Simulation summary

Ba₃Ni₇Al₂ (R3̄m) | r²SCAN | E_f -0.06 eV atom⁻¹
Zr₆VBi₂ (P6̄2m) | r²SCAN | E_f -0.29 eV atom⁻¹
C₁₈H₁₇BrO₂S (P1̄) | r2SCAN+rVV10 | E_f -0.10 eV atom⁻¹
La₈ZnSi₂ (C2/m) | r²SCAN | E_f -0.34 eV atom⁻¹
Ba₂GaAsTe₅ (Pnma) | r2SCAN+rVV10 | E_f -1.09 eV atom⁻¹
Rb₂LiDyBr₆ (Fm3̄m) | r2SCAN+rVV10 | E_f -2.03 eV atom⁻¹
YSiF₇ (P2₁/c) | r²SCAN | E_f -3.90 eV atom⁻¹
Y₂Zn₂Sn (P4/mbm) | r²SCAN | E_f -0.59 eV atom⁻¹
C25H30Ag2B2F8N10O2 (P1) | r2SCAN+rVV10 | E_f -0.46 eV atom⁻¹
ZrAuGe (Pnma) | r²SCAN | E_f -0.61 eV atom⁻¹
Ni₂Pt₆Zn (P4₂/mnm) | r²SCAN | E_f -0.21 eV atom⁻¹
C₁₄H₁₁Br₂Cu₂N₅ (P1̄) | r2SCAN+rVV10 | E_f -0.06 eV atom⁻¹